According to MACE-MPA-0 (machine-learned potential), Cr1 Ti1 V2 (Immm) has a lowest zone-centre optic mode frequency (negative when imaginary) of 172.3 cm-1.